Simulation summary

Calculations on Ba3OTe2 in P-3m1 with PBEsol (remark: doubtful: the cell is unstable against strain in DFT) yield an elastic constant C11 of 40.25 GPa, an elastic constant C12 of 46.03 GPa, an elastic constant C13 of 28.20 GPa, an elastic constant C33 of 62.68 GPa and an elastic constant C44 of 28.41 GPa.

Calculations on LiPt₂B in No. 164 with r2SCAN (remark: doubtful: the cell is unstable against strain in DFT) yield an elastic constant C11 of 90.86 GPa, an elastic constant C12 of 99.78 GPa, an elastic constant C13 of 72.48 GPa, an elastic constant C33 of 136.3 GPa and an elastic constant C44 of 25.55 GPa.

With PET-OMat-S (machine-learned potential), we obtain for Sc3Co in P63/mmc (remark: doubtful: the cell is unstable against strain in DFT) an elastic constant C11 of 70.44 GPa, an elastic constant C12 of 65.05 GPa, an elastic constant C13 of 68.55 GPa, an elastic constant C33 of 101.9 GPa and an elastic constant C44 of -45.35 GPa.

Calculations on AlRhMo₂ in No. 123 with PBEsol (remark: doubtful: the cell is unstable against strain in DFT) yield an elastic constant C11 of 248.3 GPa, an elastic constant C12 of 310.2 GPa, an elastic constant C13 of 163.1 GPa, an elastic constant C33 of 337.4 GPa and an elastic constant C44 of 101.9 GPa.

With PBEsol, we obtain for SnMoS₄ in No. 82 (remark: doubtful: the cell is unstable against strain in DFT) an elastic constant C11 of 15.76 GPa, an elastic constant C12 of 7.87 GPa, an elastic constant C13 of 11.43 GPa, an elastic constant C33 of 26.63 GPa and an elastic constant C44 of -21.61 GPa.

Calculations on beta′-Cu₄Ti with EAM (force field) yield an elastic constant C11 of 112.1 GPa, an elastic constant C12 of 55.75 GPa, an elastic constant C13 of 55.96 GPa, an elastic constant C33 of 75.59 GPa and an elastic constant C44 of 41.00 GPa.

With SevenNet-l3i5 (machine-learned potential), we obtain for RhIrTiMg in No. 216 an elastic constant C11 of 203.7 GPa, an elastic constant C12 of 166.7 GPa and an elastic constant C44 of -111.4 GPa.

Calculations on AlCdB₄ in No. 191 with PBEsol (remark: doubtful: the cell is unstable against strain in DFT) yield an elastic constant C11 of 458.0 GPa, an elastic constant C12 of 89.10 GPa, an elastic constant C13 of 75.54 GPa, an elastic constant C33 of 180.4 GPa and an elastic constant C44 of -41.55 GPa.

Calculations on Zr3Te in P4/mmm with MACE-MPA-0 (machine-learned potential) (remark: doubtful: the cell is unstable against strain in DFT) yield an elastic constant C11 of 92.23 GPa, an elastic constant C12 of 125.7 GPa, an elastic constant C13 of 42.35 GPa, an elastic constant C33 of 184.2 GPa and an elastic constant C44 of -19.75 GPa.

Calculations on RhCe₂ in No. 166 with SevenNet-0 (machine-learned potential) (remark: doubtful: it relaxed to a cell whose proportions differ from the given one's by over 8%) yield an elastic constant C11 of 28.89 GPa, an elastic constant C12 of 20.26 GPa, an elastic constant C13 of 24.47 GPa, an elastic constant C33 of 39.99 GPa and an elastic constant C44 of 8.18 GPa.

Calculations on PdNiZr₄ in No. 97 with EAM (force field) yield an elastic constant C11 of 128.4 GPa, an elastic constant C12 of 130.2 GPa, an elastic constant C13 of 102.2 GPa, an elastic constant C33 of 160.3 GPa and an elastic constant C44 of 38.16 GPa.

With PBEsol, we obtain for TaHfSi₂ in No. 123 (remark: doubtful: the cell is unstable against strain in DFT) an elastic constant C11 of 118.5 GPa, an elastic constant C12 of 234.4 GPa, an elastic constant C13 of 134.3 GPa, an elastic constant C33 of 261.6 GPa and an elastic constant C44 of 56.27 GPa.